* TlHBr$_{2}$ (I4/mcm), (100) face, t$_{film}$ = 3.7 Å: DFT (r2SCAN) calculated band gap 3.5 eV
* intermetallic V$_{3}$Ru$_{2}$Ga$_{2}$ (R$\bar{3}$m), (10$\bar{1}$1) face, t$_{film}$ = 3.6 Å: DFT (r2SCAN) calculated band gap 0.0 eV
* IrCo2Ga (F-43m), (110) surface, 4.1 Å film: r2SCAN+rVV10 calculated band gap 0.0 eV
* LaMgNO (Pca2$_{1}$), (100) face, t$_{film}$ = 14.2 Å: hybrid DFT (HSE06) calculated band gap 2.4 eV
* intermetallic Mo$_{5}$Ir$_{4}$Ni (P4/mmm), (101) face, t$_{film}$ = 10.8 Å: hybrid DFT (HSE06) calculated band gap 0.0 eV
* Lu$_{2}$TiO$_{5}$ (lutetium titanium oxide) (Cmcm), (001) face, t$_{film}$ = 5.1 Å: HSE03 calculated band gap 3.6 eV
* intermetallic Pd$_{2}$Au$_{2}$Al (I4/mmm): r2SCAN+SOC calculated band gap 0.0 eV
* RbKPb$_{2}$Sb$_{2}$ (rubidium potassium lead antimonide) (Cm): DFT (r2SCAN) calculated band gap 0.5 eV
* Hf$_{3}$MnN (hafnium manganese nitride) (Cmcm), (110) face, t$_{film}$ = 9.3 Å: HISS calculated band gap 0.0 eV
* intermetallic CuZnBi (F$\bar{4}$3m), (110) face, t$_{film}$ = 8.7 Å: HISS calculated band gap 0.0 eV
* Al2O3 (P21/c), (001) surface, 5.0 Å film: DFT (PBEsol) calculated band gap 3.7 eV; vs measured: bulk Al2O3 (phase not stated): band gap = 8.8 eV (approximate)
* intermetallic TaW$_{2}$Mo (Imm2): hybrid DFT (HSE06) calculated band gap 0.0 eV
* Ba$_{4}$Bi$_{2}$O (barium bismuth oxide) (I4mm), (100) face, t$_{film}$ = 5.2 Å: hybrid DFT (HSE06) (remark: doubtful: the cells may differ in a second way, such as a distortion that only some of them made, so their differences needn't come from the stated change) calculated band gap 0.9 eV
* Cd$_{3}$Hg$_{2}$Se$_{5}$ (cadmium mercury selenide) (R3m): hybrid DFT (HSE06) calculated band gap 0.6 eV
* Ni3AsS, (010) film, about 13 Å thick (on the ordered crystal's own axes), with Se for the outermost S: DFT (PBEsol) calculated band gap 0.0 eV
* intermetallic V$_{4}$WRu, (110)-oriented film, ca. 8 Å thick: DFT (r2SCAN) calculated band gap 0.0 eV
* BaLaF$_{5}$ (barium lanthanum fluoride) (P4/mmm): DFT (r2SCAN) calculated band gap 6.3 eV
* intermetallic CrNi$_{5}$ (P$\bar{6}$2m): hybrid DFT (HSE06) calculated band gap 0.0 eV
* Ni2ZrGe2 (P4/nmm): hybrid DFT (HSE06) calculated band gap 0.0 eV
* intermetallic Mg$_{2}$Ru$_{2}$Sn (P4/mbm), (100) face, t$_{film}$ = 13.2 Å: hybrid DFT (HSE06) calculated band gap 0.0 eV
* Al$_{2}$GaAsSb$_{2}$ (Cm): rSCAN calculated band gap 1.1 eV
* intermetallic MoRu$_{2}$Al (P4/mmm), (110) face, t$_{film}$ = 8.4 Å: DFT (PBEsol) calculated band gap 0.0 eV
* Ag$_{4}$TeO$_{5}$ (I4/m), (001) face, t$_{film}$ = 3.9 Å: HISS calculated band gap 2.4 eV
* Ba$_{5}$Sb$_{4}$ (barium antimonide) (Cmce): hybrid DFT (HSE06) calculated band gap 0.8 eV